DFT results

rhombohedral SrSnS2 (space group R-3m, rhombohedral) by PET-OMat-S (machine-learned potential) -> lowest optical phonon frequency at Γ (imaginary shown as negative) 39.46 cm-1
CsKLi2Te2 (space group P4mm) by DFT (PBEsol) -> lowest optical phonon frequency at Γ (imaginary shown as negative) 56.74 cm-1, average electronic part of the relative permittivity 4.680, polarization-averaged long-wavelength refractive index 2.163, optical anisotropy Δn (ne − no) -0.091
monoclinic WV2C3 (space group Cm, monoclinic) by DFT (PBEsol) (remark: without LO-TO splitting) -> top zone-centre optical mode 698 cm-1
rhombohedral KNaPb2Br6 (space group R3, rhombohedral), +0.8% uniaxial strain parallel to [1-100] by r2SCAN meta-GGA -> static dielectric constant ε0 18.7
tetragonal CaPdRhP2 (space group I-4m2, tetragonal) by WC -> average volume per atom 15.9 Å³ per atom
monoclinic CdZn3TeSe3 (space group Pm, monoclinic) by Stillinger-Weber (force field) -> aggregate shear-wave velocity VS 2.372 km/s, Debye temperature ΘD from the average sound velocity 268.3 K
tetragonal LaNiGe (space group I41md, tetragonal) by PBEsol+DMFT -> max. long-lived d moment (PM state) 0.074 μ_B, max. instantaneous d moment 1.010 μ_B, mass enhancement m*/m 1.183
orthorhombic Fr2AsP2 (space group Fmmm, orthorhombic) by HSE06 hybrid DFT -> a 9.863 Å, b lattice parameter 10.39 Å, lattice constant c 15.55 Å, ρ 4.859 g/cm3, ⟨dNN⟩ 2.823 Å, mean separation ⟨d⟩ between arsenic and its 2 closest neighbors 2.273 Å
monoclinic InHOSe (space group P21/m, monoclinic) by r2SCAN meta-GGA -> average volume per atom 17.2 Å³ per atom
monoclinic InAl2NAs2 (space group Cm, monoclinic) by PET-OMat-S (machine-learned potential) (remark: without LO-TO splitting) -> top zone-centre optical mode 619 cm-1
tetragonal Nb2PtAu (space group P4/mmm, tetragonal), at the lattice parameters of Nb2PtNi by rSCAN (remark: doubtful) -> near-Fermi-level density of states (DOS, window half-width ≈ 0.2 eV) 0.545 states/eV per atom, average electron speed at the Fermi level 5.325 10⁵ m/s
tetragonal MoPd3 (space group I4/mmm, tetragonal) by HSE06 hybrid DFT (remark: without LO-TO splitting) -> top zone-centre optical mode 229 cm-1
tetragonal SrRhGeSi2 (space group I4mm, tetragonal) by AM05 -> near-Fermi-level density of states (DOS, window half-width ≈ 0.2 eV) 0.373 states/eV per atom
AuAlS2 (space group R-3m) by PBEsol on HSE06 bands+SOC -> orientation-averaged electron mobility at 300 K 486.6 cm2/V·s, electron mobility in the ab plane at 300 K 512.6 cm2/V·s, electron mobility along the c axis at 300 K 434.6 cm2/V·s, hole mobility μh at 300 K (averaged over directions) 48.68 cm2/V·s, μh,ab (300 K) 47.22 cm2/V·s, c-axis hole mobility at 300 K 51.59 cm2/V·s
In3Ga2P4Sb (space group Cm) by PBEsol+D3(BJ) (remark: doubtful: it includes the strain energy of another functional's geometry) -> heat of formation -0.16 eV/atom
rhombohedral La2RuTe (space group R-3m, rhombohedral) by PET-OMat-S (machine-learned potential) (remark: without LO-TO splitting) -> top zone-centre optical mode 140 cm-1
tetragonal Mn2Fe2N (space group P4/mmm, tetragonal) by DFT (PBEsol) -> magnetic moment 0.60 Bohr magnetons per atom
monoclinic Al2InGa2As5 (space group Cm, monoclinic), +2.4% (010) biaxial strain, out-of-plane dimension fixed by r2SCAN meta-GGA -> lowest optical phonon frequency at Γ (imaginary shown as negative) 58.39 cm-1
rhombohedral GaSb (space group R-3m, rhombohedral), under uniaxial strain of +2% in the [0001] direction, other dimensions fixed by HSE06 hybrid DFT -> calculated minimum vertical band gap 0.441 eV; vs measured: unstrained GaSb (zinc-blende, F-43m): band gap = 0.68 eV (direct)
tetragonal FrTl2NbSe4 (space group I-42m, tetragonal) by r2SCAN meta-GGA -> average electronic part of the relative permittivity 5.635, polarization-averaged long-wavelength refractive index 2.374, optical anisotropy Δn (ne − no) -0.381
orthorhombic In2Al3As3Bi2 (space group Imm2, orthorhombic) by DFT (PBEsol) -> heat of formation -0.12 eV/atom
MoAl3 (space group P63/mmc), on the lattice of TiAl3 by HSE06 hybrid DFT -> calculated energy gap 0.00 eV; vs measured: unstrained MoAl3 (phase not stated): band gap = 0 eV (metallic, no gap)
BaPt2Cd2 (space group I4/mmm), at 3 GPa by DFT (PBEsol) -> lowest optical phonon frequency at Γ (imaginary shown as negative) 69.62 cm-1
rhombohedral Ga4PBi3 (space group R3m, rhombohedral) by PET-MAD-S 1.6 (machine-learned potential) -> average volume per atom 29.0 Å³ per atom